DFT results

r²SCAN+D3(BJ)-ATM gives LaBiInS4Cl (space group Cm) a mean electronic relative permittivity of 7.617 and a long-wavelength refractive index (mean over directions) of 2.760.
PET-MAD-S 1.6 (machine-learned potential) gives CaYS2 (space group P4/mmm) a volume of 22.0 Å³ per atom.